Crystal & Symmetry & Functional & Formation energy per atom [eV atom⁻¹] \\
\hline
Ni2InTe3 & P-3m1 & r2SCAN+rVV10 & -0.27 \\
Cl$_2$Cs$_2$F$_2$Mn & I4/mmm, No. 139 & r2SCAN+U+rVV10 & -2.51 \\
AgPdTe & F-43m & r²SCAN & -0.19 \\
C$_{18}$H$_{11}$N$_3$O$_2$ & P1, No. 1 & r2SCAN+rVV10 & 0.11 \\
Ag$_3$SnSr$_4$ & Pmm2, No. 25 & r²SCAN & -0.39 \\
Mo$_2$NbV & P4/mmm, No. 123 & r²SCAN & -0.10 \\
DyTc$_2$ & P6$_3$/mmc, No. 194 & r²SCAN & -0.21 \\
AuCoSc$_2$ & P4/mmm, No. 123 & r²SCAN & -0.56 \\
AmBa$_2$GaSe$_5$ & P$\bar{1}$, No. 2 & r2SCAN+rVV10 & -1.82 \\
C7H5Cl2NO & Cc & r2SCAN+rVV10 & -0.21 \\
MnO$_8$RbSe$_2$ & P$\bar{1}$, No. 2 & r²SCAN & -1.23 \\
As$_2$Pd$_7$Te & I4/mmm, No. 139 & r²SCAN & -0.32 \\
P$_4$SbSr$_8$ & C2/m, No. 12 & r2SCAN+rVV10 & -1.12 \\
La6ZnIn5 & Cmmm & r²SCAN & -0.58 \\
GeBSe4 & I41/a & r2SCAN+rVV10 & -0.16 \\
AlCa$_3$P$_3$ & P$\bar{1}$, No. 2 & r2SCAN+rVV10 & -1.17 \\